Simulation summary

PET-OMat-S (machine-learned potential) gives Ti2ReGa2 in P4/mbm (remark: without LO-TO splitting) a highest Γ-point phonon frequency of 360 cm-1. MACE-MPA-0 (machine-learned potential) predicts that HfZrGe2O8 in C2/m (remark: without LO-TO splitting) has a highest Γ-point phonon frequency of 751 cm-1. MACE-MPA-0 (machine-learned potential) gives CaCuAs in I4_1md (remark: without LO-TO splitting) a highest Γ-point phonon frequency of 218 cm-1. PET-MAD-S 1.6 (machine-learned potential) gives Ga5N4P in R3m (remark: without LO-TO splitting) a highest Γ-point phonon frequency of 692 cm-1. rVV10 gives C2H6N4Se2 in P21/c (remark: without LO-TO splitting) a highest Γ-point phonon frequency of 3265 cm-1. PET-OMat-S (machine-learned potential) gives La3LuIn4 in P4/mmm (remark: without LO-TO splitting) a highest Γ-point phonon frequency of 116 cm-1. HSE06 gives ZnCdSi2As4 in I-4 (remark: without LO-TO splitting) a highest Γ-point phonon frequency of 403 cm-1. MACE-MPA-0 (machine-learned potential) gives Ni3Rh3Al2 in Pmmm (remark: without LO-TO splitting) a highest Γ-point phonon frequency of 309 cm-1. PET-OMat-S (machine-learned potential) gives Na3CrCl6 in P-31c (remark: without LO-TO splitting) a highest Γ-point phonon frequency of 332 cm-1. PET-OMAD-S (machine-learned potential) gives CdHg4Se5 in I-4 (remark: without LO-TO splitting) a highest Γ-point phonon frequency of 183 cm-1. MACE-MPA-0 (machine-learned potential) predicts that NaAgGa2S4 in I-42m (remark: without LO-TO splitting) has a highest Γ-point phonon frequency of 311 cm-1. PET-OMAD-S (machine-learned potential) predicts that AgAuZnGeTe4 in I-4 (remark: without LO-TO splitting) has a highest Γ-point phonon frequency of 208 cm-1. r²SCAN+D3(BJ) predicts that C3H5AuClN in P21/m (at 1 GPa) (remark: without LO-TO splitting) has a highest Γ-point phonon frequency of 3153 cm-1. PBEsol predicts that Pt2Co3 in P-3m1 (remark: without LO-TO splitting) has a highest Γ-point phonon frequency of 261 cm-1. PET-OMAD-S (machine-learned potential) gives Au4Ge in I4/m (remark: without LO-TO splitting) a highest Γ-point phonon frequency of 128 cm-1. MACE-MPA-0 (machine-learned potential) predicts that LaAuAg in I4mm (remark: without LO-TO splitting) has a highest Γ-point phonon frequency of 122 cm-1.